{"formula": "CuGa5Te8", "sg": "P-42m", "xc": "HSE06", "volume [Å³ per atom]": 30.4}
{"formula": "cubic Laves phase LaAl2", "sg": "Fd-3m", "case": "(111) surface", "xc": "r2SCAN", "surface energy [J/m²]": 1.15}
{"formula": "PdGeSb", "sg": "P21/c", "case": "(100) surface", "xc": "RPBE", "adsorption energy of N by RPBE [eV]": 1.44}
{"formula": "La27CrIr17", "sg": "P1", "case": "(012) face", "xc": "r2SCAN", "surface energy [J/m²]": 0.90}
{"formula": "SrIBr (strontium bromide iodide)", "sg": "Pnma", "xc": "r2SCAN+rVV10", "formation energy [eV per atom]": -2.21}
{"formula": "Nb16Al4C12O", "sg": "P6_3/mmc", "case": "spin polarisation off", "xc": "r2SCAN", "formation energy [eV per atom]": -0.75}
{"formula": "Co6Al19", "sg": "C2/m", "xc": "MS2", "theoretical band gap [eV]": 0.00}
{"formula": "Ca2Pd3", "sg": "Immm", "case": "(103) face", "xc": "r2SCAN", "work function [eV]": 3.18}